Computed values

With PBEsol (partly with r2SCAN force constants) + T-matrix and Boltzmann transport, we obtain for Sr on Si's site in 3C-SiC [F-43m] (charge +2, 2 unpaired electrons, no free-carrier scattering, 1e20 defects/cm³) (remark: the same calculation in r2SCAN missed its lab check on dopants that give free carriers; the defect's scattering is probably a little low; leaves out scattering by the defect's spin or reorientation; may not be converged in the phonon mesh; from a small supercell, whose images affect the defect strongly) a 200 K lattice thermal conductivity of 138 W/mK, a 400 K lattice thermal conductivity of 106 W/mK and a 600 K lattice thermal conductivity of 84.3 W/mK.
With LAK on r2SCAN geometries, we obtain for a Zn atom (neighbours O at 1.92, 1.97, 2.01 and 2.06 Å; nearest metal Zn at 2.76 Å; 4.6 Å from the defect) at an O vacancy (charge +1; the missing O was bonded to 1 Ga and 2 Zn; nearest metals Ga at 1.7 Å, Zn at 1.9 Å, Zn at 2.0 Å, Ga at 3.1 Å and Zn at 3.2 Å) in amorphous oxide of Ga and Zn in the atomic ratio 1:5 (remark: not checked against measurements; a learned potential made the glass; the isotropic part lacks core polarization; this form is never the stable one in HSE06) an isotropic value of the ⁶⁷Zn hyperfine A tensor of 7.4 MHz, a zinc-67 principal hyperfine parameter A of smallest magnitude of 6.3 MHz, a ⁶⁷Zn hyperfine coupling A_yy (intermediate-magnitude principal value) of 6.7 MHz and a largest-magnitude principal value of the ⁶⁷Zn hyperfine tensor of 9.1 MHz.
Calculations on the reaction CHC(O)CHO* → CHC(O)CO* + H* on Cu(111) with rev-vdW-DF2 (remark: this method missed its lab check) yield an E_TS − E_IS, with the adsorbed reactant as initial state of 1.03 eV.
Calculations on interstitial O in amorphous Ga-Zn oxide (Ga:Zn = 5:1) (at a site where it rests at charge 0 as a peroxide ion, with O bonded to Ga at 1.94 Å, Ga at 2.03 Å, and O bonded to Ga at 1.91 Å, Ga at 2.08 Å, Fermi level at the conduction band minimum, against ½O2) with r²SCAN (remark: a learned potential made the glass; not checked against measurements, and a related check on crystals missed; a single hole may be bound too weakly; one site in one model; a lower form of another sort isn't counted) yield a formation energy in charge state -1 of -0.27 eV.
Calculations on Ca_W at the (112) CTB in cubic W [Im-3m, No. 229] with r²SCAN yield a calcium Bader net charge at the nearest site to the fault plane of 1.10 e, a nearest-neighbour distance of Ca at the site closest to the fault plane of 2.828 angstrom, a QTAIM charge of Ca at a site remote from the fault of 1.07 e, a nearest-neighbor distance of Ca far from the fault of 2.809 angstrom and a defect relaxation volume away from the fault, in the bulk-like region of 5.2 Å3.
With LAK ΔSCF on r2SCAN geometries, we obtain for amorphous In-Ga-Zn oxide (In:Ga:Zn = 5:1:6) (defect-free) (remark: such values missed their lab check; a learned potential made the glass) a change in the mean binding-energy difference O 1s less Ga 2p (relative to crystalline β-Ga2O3, mean over 4 quenched samples) of -0.43 eV, a change in the mean binding-energy difference O 1s less Ga 2p (relative to crystalline β-Ga2O3, lowest of 4 quenched samples) of -0.52 eV, a change in the mean binding-energy difference O 1s less Ga 2p (relative to crystalline β-Ga2O3, highest of 4 quenched samples) of -0.24 eV, a run-to-run scatter (1σ, 4 melt-quench runs) of the change in average ΔE_B(O 1s − Ga 2p) of 0.13 eV, a change in the mean binding-energy difference O 1s less In 3d (relative to crystalline In2O3, mean over 4 quenched samples) of -0.05 eV and a change in the mean binding-energy difference O 1s less In 3d (relative to crystalline In2O3, lowest of 4 quenched samples) of -0.07 eV.
With r²SCAN, we obtain for cleavage along the (110) plane of cubic Nb [Im-3m, No. 229] (split where the atomic layer spacing is 2.34 Å) a rigid decohesion energy at an opening of 1.4 Å of 2.783 J m⁻², a rigid decohesion energy at an opening of 1.9 Å of 3.544 J m⁻², a rigid decohesion energy at an opening of 2.6 Å of 4.121 J m⁻², a rigid decohesion energy at an opening of 3.6 Å of 4.427 J m⁻² and an energy per unit area to pull the two halves far apart without relaxation of 4.533 J m⁻².
Calculations on Co on Al's site in GaAl7N8 [Cm] (an ordered alloy, on the 2a site with 4 N neighbours at a mean 1.90 Å) with r²SCAN (remark: this charge state isn't settled) yield a closest cobalt–nitrogen distance, charge state +1 of 1.89 angstrom and a Δr(Co) from the lattice site, q = +1 of 0.00 angstrom.
With transition-state theory on ωB97M-V//r2SCAN+rVV10, we obtain for H2O adsorbed on a full inhibitor layer of acetic acid (bound by AcOH + OH* → C2H3O2* + H2O; 3.4 per nm²) on amorphous SiO2 with 4.1 OH per nm² (1.45 nm² cell, gas at 10 Pa) (remark: r2SCAN+rVV10 missed its lab check on layers' densities and losses; one patch of a glass that a learned potential made; the slab has a lower form) a log10 of the equilibrium fractional coverage of the molecular (non-dissociated) precursor state at 250 °C, ignoring its reactions of -7.2.
Calculations on interstitial H (charge +1; 1.5 Å into the amorphous SiO2 from the interface; nearest its centre are H at 0.0 Å, O at 1.0 Å and O at 2.0 Å) in a stack of amorphous Al2O3 on amorphous SiO2 with PBEsol on HSE06 geometries (remark: atoms' shifts narrowly missed their lab check; one small model of the interface; includes a wider rearrangement of the stack) yield a defect-induced Si 2p BE shift in the initial-state approximation (one atom, 3.0 Å from the defect center) of 0.44 eV, a defect-induced O 1s BE shift in the initial-state approximation (one atom, 3.1 Å from the defect center) of 0.38 eV, a defect-induced O 1s BE shift in the initial-state approximation (one atom, 3.2 Å from the defect center) of 0.09 eV, an initial-state O 1s core-electron binding energy shift (ΔCEBE) induced by the defect on one atom lying 3.3 Å from its centre, the lower in value of 2 classes at that radius of 0.37 eV, an initial-state O 1s BE shift due to the defect for the atom with the higher of 2 distinct values 3.3 Å from its center of 0.48 eV and a defect-induced Si 2p BE shift in the initial-state approximation (one atom, 3.4 Å from the defect center) of 0.56 eV.
Calculations on an O atom (bonded to 2 Ga and 1 Zn; 2.88 Å from the defect) at an O vacancy holding one H (charge -1; as H on metal; the missing O was bonded to 4 In; nearest metals In at 1.9 Å, In at 2.0 Å, In at 2.5 Å, In at 2.7 Å and Ga at 3.6 Å) in amorphous InGaZnO4 of low density (5.53 g/cm³) with HSE06 on r2SCAN geometries (remark: such values missed their lab check; a learned potential made the glass; metals trap two of the electrons, and in HSE06 such forms are almost never as stable as charge +1; includes a lasting rearrangement of the glass) yield a ¹⁷O quadrupolar coupling constant C_Q of 5.99 MHz.
Calculations on a Pca2_1 Hf0.5Zr0.5O2 (101) slab in vacuum (10 cation layers) ([001] polar axis, Hf and Zr on alternating atomic planes, pristine surfaces) with r2SCAN+rVV10 (remark: not checked against measurements) yield an average net cation charge from Bader analysis in cation layer 1, counted from the face with positive bound charge of 2.57 e, an average net cation charge from Bader analysis in cation layer 2, counted from the face with positive bound charge of 2.65 e, an average net cation charge from Bader analysis in cation layer 3, counted from the face with positive bound charge of 2.67 e, an average net cation charge from Bader analysis in cation layer 4, counted from the face with positive bound charge of 2.67 e, an average net cation charge from Bader analysis in cation layer 5, counted from the face with positive bound charge of 2.67 e and an average net cation charge from Bader analysis in cation layer 6, counted from the face with positive bound charge of 2.67 e.
With LAK ΔSCF on r2SCAN geometries, we obtain for a W atom (bonded to 2 O at 2.04 to 2.09 Å and 8 W at 2.64 to 3.26 Å; in the electrode's outer plane) in a stack of a-HfO2 between two W(110) contacts (6.2 extra O/nm²) (remark: atoms' shifts narrowly missed their lab check; one small model of the interface; the stack has a lower, rebuilt form) a W 4f7/2 XPS peak position in binding energy (E_F = 0, calibrated to one measured peak) of 31.52 eV and a relative W 4f binding energy (mean line inside the electrode set to zero) of 0.36 eV.
Calculations on gaseous GaMe2(CH2Ph)⁺ (doublet, cation of: (benzyl)dimethylgallium) with ωB97X-D3(BJ) yield a Ga Hirshfeld charge of 0.61 e, a Hirshfeld charge per methyl ligand of -0.04 e, a Hirshfeld charge on the benzyl ligand of 0.48 e, a spin population (Hirshfeld) of the gallium atom of 0.10, a Hirshfeld spin population on each methyl ligand of 0.02 and a Hirshfeld spin population on the benzyl ligand of 0.85.
Calculations on gaseous GeHFCl⁺ (singlet, cation of: chlorofluorogermyl radical) with ωB97X-D3(BJ) yield a vibrational wavenumber in the harmonic approximation (mode 1 out of 6, lowest first) of 204 cm-1, a vibrational wavenumber in the harmonic approximation (mode 2 out of 6, lowest first) of 496 cm-1, a vibrational wavenumber in the harmonic approximation (mode 3 out of 6, lowest first) of 544 cm-1, a vibrational wavenumber in the harmonic approximation (mode 4 out of 6, lowest first) of 680 cm-1, a vibrational wavenumber in the harmonic approximation (mode 5 out of 6, lowest first) of 834 cm-1 and a vibrational wavenumber in the harmonic approximation (mode 6 out of 6, lowest first) of 2282 cm-1.
With rev-vdW-DF2, we obtain for an ordered monolayer of the amine C6H7N (R-NH2 → RNH2*, R = phenyl) on unmodified HfO2(-111) in the monoclinic phase (surface density 4.58 molecules per nm², 2 in each cell) (remark: protons moved, so the layer isn't quite the equation's product) an average number of bonds between adsorbate and surface, N_b of 1 per molecule and a mean bonding distance between nitrogen in the molecule and hafnium in the surface of 2.30 angstrom.
With PBEsol at r2SCAN's lattice, we obtain for the N-vacancy pair (NO–VO) in ZnO (charge -1, Cs symmetry, local vibrational mode: the 2nd highest of 3, mainly a stretch of Zn-N) (remark: its lab check passed, but had no case like this) a harmonic frequency ω of 619 cm-1.
Calculations on Cl substituting for Si at the coincidence interface of Si-terminated CoSi2(111) with two sheets of graphene (most stable site, one solute atom per 1.10 nm², matched at 3:7 surface cells, rotated by 10.9°, graphene strained by 0.1% and 0.1%) with r2SCAN+rVV10 (remark: an idealized interface, with no sites tried inside the graphene) yield a smallest Cl-Co spacing around the Cl solute of 2.36 angstrom, a smallest Cl-Si spacing around the Cl solute of 3.05 angstrom, a smallest Cl-C spacing around the Cl solute of 3.20 angstrom, a net atomic charge of the Cl solute (Bader) of -0.52 e and a V_Voronoi of the Cl solute of 20.5 Å3.
Calculations on the dissociative attachment of a free electron to SbF2Cl (gas phase, products SbFCl⁻ and F) with B2GP-PLYP-D3(BJ)//ωB97X-D3(BJ) (remark: not checked against measurements; a ground state's spin is unsure) yield an E_th (thermochemical, 0 K) of 3.17 eV.
With ωB97M-V//ωB97X-D3(BJ), we obtain for the gas-phase dissociative electron attachment e⁻ + GeCl3(StBu) → GeCl2(StBu)⁻ + Cl (remark: not checked against measurements) an E_th (thermochemical, 0 K) of 0.45 eV.
Calculations on bis(ethylcyclopentadienyl)ruthenium adsorbed on a full inhibitor layer of (dimethylamino)trimethylsilane (bound by SiMe3(NMe2) + H* → SiC3H9* + C2H7N; 2.7 per nm²) on amorphous WO3 with 4.1 OH/nm² (model of the native oxide on W) (1.46 nm² surface unit cell) with optB88-vdW//r2SCAN+rVV10 (remark: not checked against measurements; one patch of a glass that a learned potential made) yield an adsorption energy for molecular (undissociated) adsorption, negative if favourable of -0.88 eV.
Calculations on the reaction SiH2I2* → SiH2I* + I* on Si-terminated NbSi2(10-12) with RPBE//rev-vdW-DF2 (remark: not checked against measurements; an adsorbate has partly split; a bond is so stretched that an adsorbate may be little more than its pieces) yield a ΔE_rxn (species adsorbed separately) of -0.81 eV.
Calculations on the reaction Si-O + NH3 → Si-NH2 + H-O of one molecule with one Si-O bond in organosilicate glass (SiCOH) with CH2 as a quarter of its bridges (modelled as Si32C16O48H32) (at one 1.62 Å bond picked for a low product, with the attacked Si bonded to 4 O, and the leaving O to 2 Si at an angle of 131° to the bond) with r2SCAN+rVV10 (remark: not checked against measurements; the glass is a bond-switching model) yield a pre-reactive complex energy relative to the separated reactants (free molecule and empty glass) of -0.48 eV.
Calculations on the gas-phase dissociative ionization e⁻ + GeH3(NHMe) → GeH2(NHMe) + H⁺ + 2 e⁻ with B2GP-PLYP-D3(BJ)//ωB97X-D3(BJ) (remark: not checked against measurements) yield an E_th (thermochemical, 0 K) of 16.91 eV.